{"formula": "bare Cu(111) surface", "case": "reaction Ta(NtBu)(NMe2)3 → Ta(NtBu)(NMe2)2* + NMe2* (Ta(NtBu)(NMe2)3 = (tert-butylimido)tris(dimethylamido)tantalum), cell footprint 1.48 nm², gas pressure set to 10 Pa", "xc": "transition-state theory on rev-vdW-DF2//r²SCAN+rVV10", "remark": "this method missed its lab check on sticking probabilities; the product can fall back, so it assumes a further step that takes 1 s", "log10 of the net turnover frequency in s⁻¹ at 150 °C, neglecting competing reactions": -0.7, "log10 of the net turnover frequency in s⁻¹ at 250 °C, neglecting competing reactions": -3.6, "log10 of the net turnover frequency in s⁻¹ at 350 °C, neglecting competing reactions": -5.6, "log10 of the net turnover frequency in s⁻¹ at 450 °C, neglecting competing reactions": -7.0}
{"formula": "bare W(110) surface", "case": "reaction Hf(NMe2)4 → C8H23HfN4* + H* (by C-H scission; Hf(NMe2)4 = tetrakis(dimethylamido)hafnium) at a full inhibitor layer of 1-hexene (bound by BuCHCH2 → C6H11* + ½ H2; 3.4 per nm²), less one molecule per cell,, cell footprint 1.48 nm², gas pressure set to 10 Pa", "xc": "transition-state theory on rev-vdW-DF2//r²SCAN+rVV10", "remark": "not checked against measurements; assumes that the H is carried off; with estimated vibrations", "log10 of the net turnover frequency in s⁻¹ at 150 °C, neglecting competing reactions": -7.5, "log10 of the net turnover frequency in s⁻¹ at 250 °C, neglecting competing reactions": -7.4, "log10 of the net turnover frequency in s⁻¹ at 350 °C, neglecting competing reactions": -7.3}
{"formula": "a-HfO₂ (6.7 OH/nm²)", "case": "reaction O-H* + Hf(NMe2)4 → O-Hf(NMe2)3* + HNMe2 (Hf(NMe2)4 = tetrakis(dimethylamido)hafnium) at a full inhibitor layer of benzotriazole (bound by benzotriazole + OH* → C6H4N3* + H2O; 4.2 per nm²), less one molecule per cell,, cell footprint 1.19 nm², gas pressure set to 10 Pa", "xc": "transition-state theory on rev-vdW-DF2//r²SCAN+rVV10", "remark": "not checked against measurements; a lower path may exist; a surface atom is drawn up, over an unknown barrier; an unconfirmed saddle; one patch of a glass that a learned potential made; with estimated vibrations", "log10 of the net turnover frequency in s⁻¹ at 150 °C, neglecting competing reactions": -25.6, "log10 of the net turnover frequency in s⁻¹ at 250 °C, neglecting competing reactions": -21.8, "log10 of the net turnover frequency in s⁻¹ at 350 °C, neglecting competing reactions": -19.1}
{"formula": "a-SiO₂ (4.1 OH/nm²)", "case": "reaction O-H* + Ru(EtCp)2 → O-Ru(EtCp)* + EtCpH (Ru(EtCp)2 = bis(ethylcyclopentadienyl)ruthenium) at a full inhibitor layer of phenol (bound by phenol + OH* → C6H5O* + H2O; 4.1 per nm²), less one molecule per cell,, cell footprint 1.45 nm², gas pressure set to 10 Pa", "xc": "transition-state theory on r²SCAN+rVV10", "remark": "not checked against measurements; from a constrained structure, not a true saddle; one patch of a glass that a learned potential made; the final products' energy is unknown; the slab has a lower form; with estimated vibrations", "log10 of the net turnover frequency in s⁻¹ at 150 °C, neglecting competing reactions": -66.0, "log10 of the net turnover frequency in s⁻¹ at 250 °C, neglecting competing reactions": -54.0, "log10 of the net turnover frequency in s⁻¹ at 350 °C, neglecting competing reactions": -45.8}
{"formula": "0.25 ML O(hcp)/Ru(0001) in the (2×2) phase", "case": "reaction Ru(tmm)(CO)3 → C7H5O3Ru* + H* (by C-H scission, on the surface's metal atoms; Ru(tmm)(CO)3 = tricarbonyl(trimethylenemethane)ruthenium) at a full inhibitor layer of aniline (bound by aniline → C6H6N* + ½ H2; 4.0 per nm²), cell footprint 1.76 nm², gas pressure set to 10 Pa", "xc": "transition-state theory on r²SCAN+rVV10", "remark": "not checked against measurements; an unconfirmed saddle; assumes that the H is carried off; includes a rearrangement of the surface; the inhibitors move aside, over an unknown barrier; with estimated vibrations", "log10 of the net turnover frequency in s⁻¹ at 150 °C, neglecting competing reactions": -19.8, "log10 of the net turnover frequency in s⁻¹ at 250 °C, neglecting competing reactions": -16.5, "log10 of the net turnover frequency in s⁻¹ at 350 °C, neglecting competing reactions": -14.3}
{"formula": "clean (100)-oriented TiN surface", "case": "reaction Ru(EtCp)2 → C14H17Ru* + H* (by C-H scission, on the surface's metal atoms; Ru(EtCp)2 = bis(ethylcyclopentadienyl)ruthenium) at a full inhibitor layer of phenylphosphonic acid (bound by PhPO3H2 → PC6H6O3* + ½ H2; 4.5 per nm²), cell footprint 1.78 nm², gas pressure set to 10 Pa", "xc": "transition-state theory on rev-vdW-DF2//r²SCAN+rVV10", "remark": "not checked against measurements; from a constrained structure, not a true saddle; its electronic state is in doubt; the final products' energy is unknown; with estimated vibrations", "log10 of the net turnover frequency in s⁻¹ at 150 °C, neglecting competing reactions": -37.1, "log10 of the net turnover frequency in s⁻¹ at 250 °C, neglecting competing reactions": -30.2, "log10 of the net turnover frequency in s⁻¹ at 350 °C, neglecting competing reactions": -25.4}
{"formula": "amorphous Al₂O₃ surface with 7.2 F atoms per nm²", "case": "reaction [C6H7N]* + HfCl4 → [C6H7N]·HfCl4 at a full inhibitor layer of aniline (bound by aniline → aniline*; 0.9 per nm²), cell footprint 1.11 nm², gas pressure set to 10 Pa", "xc": "transition-state theory on optB88-vdW//r²SCAN+rVV10", "remark": "not checked against measurements; no saddle was found; one patch of a glass that a learned potential made; the products lie above the transition state; the slab has a lower form; with estimated vibrations", "log10 of the net turnover frequency in s⁻¹ at 150 °C, neglecting competing reactions": -10.9, "log10 of the net turnover frequency in s⁻¹ at 250 °C, neglecting competing reactions": -6.6, "log10 of the net turnover frequency in s⁻¹ at 350 °C, neglecting competing reactions": -4.7}
{"formula": "amorphous MoO₃ surface bearing 4.1 OH groups per square nanometer, a model of the native oxide on Mo metal", "case": "reaction O-H* + MoO2Cl2 → O-MoO2Cl* + HCl at a full inhibitor layer of pyridine (bound by pyridine → C5H4N* + H*; 2.0 per nm²), cell footprint 1.46 nm², gas pressure set to 10 Pa", "xc": "transition-state theory on HSE06-D3(BJ)//r²SCAN+rVV10", "remark": "not checked against measurements; a structure isn't fully relaxed; from a constrained structure, not a true saddle; its electronic state is in doubt; one patch of a glass that a learned potential made; with estimated vibrations", "log10 of the net turnover frequency in s⁻¹ at 250 °C, neglecting competing reactions": 4.2, "log10 of the net turnover frequency in s⁻¹ at 400 °C, neglecting competing reactions": 4.1, "log10 of the net turnover frequency in s⁻¹ at 550 °C, neglecting competing reactions": 3.7}